Computed values

Q: What does DFT-PBE give for the CsCl-type RuSc(110) surface (9.1 Å slab)?
A: The N(E) within ~0.2 eV of E<sub>F</sub> is 1.002 states/eV per atom.

Q: What does DFT-r2SCAN give for the WSiGe(010) surface [Pmmn, No. 59] (12.1 Å slab)?
A: The surface energy σ is 2.08 J m-2.

Task: estimate the DFT-PBEsol result for an atomically thin sheet of HfSe<sub>2</sub>.
Answer: conduction band minimum below the vacuum level 5.01 eV

Task: estimate the DFT-PBE result for a neutral Na vacancy (VNa) (site 3 of 3) in ReNa<sub>5</sub>O<sub>6</sub> [C2/m, No. 12] (36-atom simulation cell).
Answer: theoretical largest spacing between adjacent energy levels near the Fermi level 2.168 eV and theoretical E<sub>LUMO</sub> − E<sub>HOMO</sub> 0.000 eV

Q: What does r2SCAN+rVV10 give for Ga substituting for Si in SrSi2 [P4332] (1 in 16) (remark: doubtful: it includes the strain energy of another functional's geometry)?
A: The ΔE<sub>sub</sub> is -0.31 eV.

Task: estimate the r2SCAN+D3(BJ) result for TeSeO<sub>6</sub> [C2, No. 5].
Answer: average layer-to-layer distance 4.682 angstrom

Q: What does DFT-PBEsol give for an atomically thin sheet of W<sub>12</sub>PS<sub>11</sub>Se<sub>12</sub> (remark: doubtful)?
A: The VBM depth below vacuum is 5.10 eV.

Task: estimate the DFT-PBE result for the AuPS<sub>4</sub>(100) surface [I-4, No. 82] (16.4 Å slab).
Answer: average distance from each atom to its closest neighbor 2.122 angstrom, film thickness t from the outermost nuclear positions 15.24 angstrom and closest atom–atom distance 2.061 angstrom

Q: What does DFT-r2SCAN give for Zn4S3O [P-43m]?
A: The theoretical E<sub>g</sub> is 1.49 eV.

Q: What does PET-OMat-S+D3(BJ) (machine-learned potential) give for a sheet of rhombohedral Bi2Se3 [R-3m] (2 layers)?
A: The energy of cleavage is 0.37 J m-2.

Task: estimate the DFT-PBEsol result for substitutional Al on the Pb site (AlPb) in PbGe<sub>11</sub> [P3m1, No. 156] (sublattice concentration 1/4).
Answer: N(E) within ~0.4 eV of E<sub>F</sub> 0.105 states/eV per atom

Q: What does DFT-PBE give for the (001) surface of rock-salt ZnO [Fm-3m] (13.0 Å film)?
A: The conduction band minimum below the vacuum level is 4.52 eV.
Experiment gives ZnO (P63mc) an electron affinity of 4.2 eV.

Q: What does DFT-PBE give for a neutral As vacancy (VAs) in Mg<sub>3</sub>AsSb [Pmm2, No. 25] (30-atom supercell, elemental reference states)?
A: The formation energy is 3.15 eV.

Task: estimate the DFT-r2SCAN result for the rock-salt SrSe(110) surface [Fm-3m, No. 225] (11.0 Å slab).
Answer: theoretical E<sub>g</sub> 2.13 eV
Experiment gives bulk SrSe (NaCl structure, Fm-3m) a band gap of 3.81 eV (2 K, indirect, X-Gamma).

Task: estimate the HSE06@PBE result for a sheet of Bi2Br3I3 (remark: doubtful).
Answer: VBM depth below vacuum 7.31 eV

Q: What does PBE+D3(BJ) give for an atomically thin sheet of NiSePS<sub>2</sub> [C2, No. 5] (number of layers: 2)?
A: The magnetic moment per atom is 0.37 Bohr magnetons per atom.